Simulation summary

According to r2SCAN meta-GGA, Ac3Cu4Ge4 (space group Immm) has a formation energy from the elements of -0.53 eV atom⁻¹.
According to HSE06, as a correction to r2SCAN+rVV10, the (001) surface of Cs8Li5Cu3Te8 (space group P-4m2) has an ionization energy I from DFT-HSE06 of 2.11 eV and a depth of the HSE06 conduction band edge below the vacuum level at the most stable surface of 0.01 eV.
According to r2SCAN meta-GGA, the copper gold oxide Cu<sub>3</sub>AuO<sub>4</sub> (space group P-6m2, no. 187) has a magnetic moment per atom of 0.45 Bohr magnetons per atom.
According to HSE06 hybrid DFT, the scandium gallium oxide Sc<sub>2</sub>Ga<sub>4</sub>O<sub>9</sub> (space group P6<sub>3</sub>/mcm, no. 193) has a computed energy gap of 4.53 eV.